First-principles data

When Ba₂Te₅Ti₂ (P2/c) is calculated with DFT (r2SCAN) (remark: the magnetic order is undecided), the magnetic moment is 0.22 μB per atom.

We ran DFT (r2SCAN) on ordered Mn₃Ge₀.₅Si₀.₅ (100) (P4/mmm) and found that its surface energy is 1.88 J/m².

When BiNi₂O₆Ti (P2₁2₁2₁) is calculated with r2SCAN+U+rVV10, the volume is 10.9 Å³ per atom.

When Na2WTcO6 (P21/c) is calculated with hybrid DFT (HSE06), the calculated band gap is 1.12 eV.

We ran r2SCAN+U on Fe₃Ni₃O₈ (Imma) and found that its largest atomic moment is 3.88 μB, its magnetisation is 0.00 T, its size of the spin polarisation at Fermi level is 100 % and its lead of parallel spins over the best other order is -148 meV per magnetic atom.

We ran DFT (r2SCAN) on Cs6WAs4 (P-43m) and found that its formation energy is -0.35 eV per atom.

We ran DFT (r2SCAN) on HgGaAsTe (P3m1) and found that its density is 6.90 g/cm³, its energy above competing phases is 116 meV/atom, its cohesive energy is 2.32 eV/atom and its states at Fermi level is 0.04 per eV per atom.

When Al₂BaO₆Zr (Pbcn) is calculated with DFT (r2SCAN), the volume is 13.4 Å³ per atom.

We ran DFT (r2SCAN) on BrSbSe₂Zn₄ (I4̄2m) and found that its magnetic moment is 0.00 μB per atom.

When Na₂O₆SnTe (P2₁/c) is calculated with hybrid DFT (HSE06), the calculated band gap is 3.00 eV.

When BaNNi (Pnma) is calculated with DFT-PBEsol, the calculated band gap is 0.00 eV.

When VCrGe2 (C2/m) is calculated with DFT (r2SCAN), the largest atomic moment is 2.88 μB, the magnetisation is 0.00 T and the size of the spin polarisation at Fermi level is 0.00 %.